MgPtAs(110) in #216, 6.4 Å thin film; r2SCAN; surface energy: 1.00 J/m2
CaGa4(100) in #139, 6.5 Å thin film; LDA (remark: doubtful: it includes the strain energy of another functional's geometry); surface energy: 0.90 J/m2
Sc6PdSi2(10-10) in #189, 18.9 Å thin film; HSE06 (remark: doubtful: it includes the strain energy of another functional's geometry); surface energy: 1.19 J/m2
KTlCl2 in Fm-3m, (110) surface, 10.6 Å film; LDA (remark: doubtful: it includes the strain energy of another functional's geometry); surface energy: 0.25 J/m2
Hf5PtZn4(101) in #123, 9.7 Å thin film; LDA (remark: doubtful: it includes the strain energy of another functional's geometry); surface energy: 2.29 J/m2
Ir4Rh(10-11) in #166, 4.7 Å thin film; r2SCAN; surface energy: 2.95 J/m2
VAu3(110) in #129, 8.8 Å thin film; PBEsol; surface energy: 1.41 J/m2
InGaAl3As5 in Cm, (010) surface, 8.1 Å film; HSE06; surface energy: 0.70 J/m2